| formula | space group | system | method | remark | substitutional energy [eV] |
|---|---|---|---|---|---|
| triclinic Ge2Pt3Si2 | P-1, no. 2 | Ga substituting for Ge (GaGe), 1/10 substitution | r2SCAN | - | -0.30 |
| M'-yttrium orthotantalate | - | Bi substituting for Ta (BiTa), 1/4 substitution | LDA | doubtful: it includes the strain energy of another functional's geometry | 7.68 |
| monoclinic O6Sr2TeZn | C2/m, no. 12 | Cl substituting for O (ClO) (5-fold site), 1/24 substitution | SevenNet-0+D3(BJ) (machine-learned potential) | - | 2.07 |
| kaliochalcite (Cu2H3KO10S2) | - | Li substituting for Cu (LiCu), 1/4 substitution | r2SCAN+D3(BJ) | - | -2.50 |
| tetragonal Al3Ru2Zn | P4/mmm, no. 123 | Li substituting for Zn (LiZn), 1/4 substitution | r2SCAN | - | -0.06 |
| rhombohedral Cr2O6SnZn | R3, no. 146 | F substituting for O (FO) (site 2 of 2), 1/24 substitution | HSE06 | doubtful: it includes the strain energy of another functional's geometry | 1.00 |
| tetragonal GeHf2 | I4/mcm, no. 140 | Si substituting for Ge (SiGe), 1/8 substitution | PET-MAD-S 1.6 (machine-learned potential) | - | -0.23 |
| monoclinic Te4TiZr | P2/m, no. 10 | Sb substituting for Zr (SbZr), 1/4 substitution | r2SCAN+rVV10+SOC | doubtful: it includes the strain energy of another functional's geometry | 3.14 |
| monoclinic Al2Ga5P4Sb3 | Cm, no. 8 | Ge substituting for Sb (GeSb) (site 2 of 3), 1/9 substitution | mBEEF | doubtful: it includes the strain energy of another functional's geometry | 0.33 |
| SnTi3O7 | P21/m | Bi substituting for Sn, 1 in 4 | PET-OMat-S (machine-learned potential) | - | 0.46 |
| rhombohedral barium titanium oxide | R3m, no. 160 | Mg substituting for Ti (MgTi), 1/7 substitution | HSE06 | doubtful: it includes the strain energy of another functional's geometry | 7.35 |
| TiCoAl | I4mm | Zr substituting for Ti, 1 in 9 | r2SCAN+SOC | - | 0.36 |